LaAlO3 glass, reaction Al-O + CH3OH → Al-OCH3 + H-O of one molecule with one Al-O bond, at one 1.72 Å bond picked as typical, with the attacked Al bonded to 4 O, and the leaving O to 1 Al and 2 La at angles of 127° and 127° to the bond by r²SCAN+rVV10 (remark: a learned potential made the glass; other bonds change too; the molecule splits at another bond first; the attacked bond doesn't fully break) => zero-point energy correction to the reaction energy (relative to the free gas and the empty glass) 0.13 eV
low-cristobalite SiO2 (101) facet terminated by single silanols at 4.9/nm², C atom (in C2H6O2Sb; bonded to 2 H, O and C) of the adsorbed product of the step O-Sb(OEt)2* + H2O → O-Sb(OH)(OEt)* + EtOH (earlier: Sb(OEt)3 binds at O-H and loses OEt as EtOH), coverage 0.61 per nm² by r²SCAN ΔSCF on r²SCAN+rVV10 geometries (remark: not checked against measurements; the product may have lower forms) => initial-state part of the C 1s shift (relative to C bonded to 2 H, O and C in gaseous Sb(OEt)3) 0.96 eV
bare rutile GeO2(110), recoil ejection of Ge from the surface, kick along the outward normal to the Ge atom, which has 5 Ge-O bonds to the surface and lies 1.48 Å below the highest atom, 1.07 nm² cell at 0 K by PBEsol on r²SCAN geometries (remark: not checked against measurements) => neutral Ge removal energy at frozen geometry 14.64 eV
amorphous oxide of In and Zn in the atomic ratio 1:5, Zn atom (neighbours O at 1.88, 1.93 and 2.02 Å; nearest metal In at 2.79 Å; 2.87 Å from the defect) at an O vacancy holding one H (charge 0; as H on metal; the missing O was bonded to 2 In and 1 Zn; nearest metals Zn at 2.0 Å, In at 2.1 Å, In at 2.6 Å, Zn at 2.8 Å and Zn at 3.0 Å) by HSE06 on r²SCAN geometries (remark: a learned potential made the glass; it may ionize in a larger cell; this form is never the stable one in HSE06) => Ns↑ − Ns↓ in the atom's PAW sphere 0.047 electrons, p spin population ρp inside the atom's PAW sphere 0.057 electrons, d-orbital spin population in the atom's PAW sphere 0.010 electrons
CuAu-I ordered InGaAs2 in P-4m2, #115, vacancy–silicon defect pair (VIn–SiIn), In and Ga in alternate (001) planes (the real alloy is mostly random), charge -1, Cs symmetry, local vibrational mode: the 3rd highest of 3 by RPBE at r²SCAN's lattice => ω_harm (64-site cell, 1 k-point) 342 cm^-1
diffusion of the pair of substitutional Ta and a vacancy on Si sites along the (112)[1-10] symmetric tilt grain boundary in C11b MoSi2 by RPBE (remark: not checked against measurements) => diffusion barrier along [1-10] 3.40 eV, diffusion barrier along [11-1] 4.65 eV, lowest activation energy for migration along the boundary minus that in the bulk 2.25 eV, migration barrier in the easiest direction minus the bulk's, plus the segregation energy -0.30 eV
monoclinic HfO2 in P21/c, #14, lutetium–lutetium defect pair (LuHf–LuHf), charge -1, spin 1/2, about C1 symmetry, nucleus: Lu with 7 O at 2.16 to 2.29 Å, part of the defect, 2.23 Å from the atom with the most spin by HSE06 (remark: this charge is never the stable one) => spin density integrated over the atom's Voronoi cell -0.002 electrons, Ns↑ − Ns↓ in the atom's PAW sphere -0.001 electrons, p contribution to the site's PAW-sphere spin magnetisation -0.001 electrons, d-orbital spin population in the atom's PAW sphere -0.006 electrons, Nf↑ − Nf↓ in the atom's PAW sphere 0.004 electrons
Al2O3 (amorphous) on Ga2O3(-201) (β phase), O atom (bonded to 3 Ga at 1.88 to 1.91 Å; 2.7 Å from the defect's centre; 1.0 Å into the β-Ga2O3 from the interface) at interstitial H (charge -1; 1.1 Å into the amorphous Al2O3 from the interface) in a stack by HSE06 (remark: one small model of the interface; the glass has partly ordered) => IAO partial charge on O in the ground state -0.77 e